Simulation summary

amorphous SiO2 surface with an OH density of 4.1 nm⁻², reaction Ru(PhEt)(Et-chd) → Ru(PhEt)* + Et-chd (Ru(PhEt)(Et-chd) = (1-ethyl-1,4-cyclohexadiene)(ethylbenzene)ruthenium) at a full inhibitor layer of bis(dimethylamino)dimethylsilane (bound by SiMe2(NMe2)2 + H* → SiC4H12N* + C2H7N; 2.1 per nm²), less one molecule per cell,, 1.45 nm² cell, gas at 10 Pa
functional: transition-state theory on r²SCAN+rVV10
remark: not checked against measurements; from a constrained structure, not a true saddle; one patch of a glass that a learned potential made; the constraint may raise the top; the products lie above the transition state; the reference layer relaxed to a lower form; the slab has a lower form; with estimated vibrations
log10 of the first-order pre-exponential factor for reaction of the adsorbed species in s⁻¹ at 250 °C: 13.1
base-10 logarithm of the unimolecular rate constant from the adsorbed state in s⁻¹ at 250 °C: -17.2

clean Ru(0001) surface, reaction MoO2Cl2 → MoO2Cl2* (between the inhibitors) at a full inhibitor layer of ethanol (bound by EtOH → C2H5O* + ½ H2; 5.7 per nm²), less one molecule per cell,, 1.57 nm² cell, gas at 10 Pa
functional: transition-state theory on r²SCAN+rVV10
remark: not checked against measurements; from a constrained structure, not a true saddle; the adsorbed precursor is ionized, so this holds only at about one per cell; the inhibitors move aside, over an unknown barrier; the top may be a constrained point on the way into the layer; with estimated vibrations
log10 of the first-order pre-exponential factor for reaction of the adsorbed species in s⁻¹ at 400 °C: 12.2
base-10 logarithm of the unimolecular rate constant from the adsorbed state in s⁻¹ at 400 °C: 11.7

clean W(110) surface, reaction HfCp2Me2 → Hf(C5H5)2Me* + Me* (HfCp2Me2 = bis(cyclopentadienyl)dimethylhafnium) at a full inhibitor layer of butylphosphonic acid (bound by BuPO3H2 → PC4H10O3* + ½ H2; 5.4 per nm²), 1.48 nm² cell, gas at 10 Pa
functional: transition-state theory on r²SCAN+rVV10
remark: not checked against measurements; a surface atom is drawn up, over an unknown barrier; from a constrained structure, not a true saddle; its electronic state is in doubt; the inhibitors move aside, over an unknown barrier; with estimated vibrations
log10 of the first-order pre-exponential factor for reaction of the adsorbed species in s⁻¹ at 250 °C: 10.0
base-10 logarithm of the unimolecular rate constant from the adsorbed state in s⁻¹ at 250 °C: -100.5

amorphous HfO2 surface with an OH density of 6.7 nm⁻², reaction HfCl4 → HfCl3* + Cl* at a full inhibitor layer of butylamine (bound by BuNH2 + OH* → C4H10N* + H2O; 4.2 per nm²), less one molecule per cell,, 1.19 nm² cell, gas at 10 Pa
functional: transition-state theory on r²SCAN+rVV10
remark: not checked against measurements; an unconfirmed saddle; one patch of a glass that a learned potential made; with estimated vibrations
log10 of the first-order pre-exponential factor for reaction of the adsorbed species in s⁻¹ at 250 °C: 11.7
base-10 logarithm of the unimolecular rate constant from the adsorbed state in s⁻¹ at 250 °C: 8.8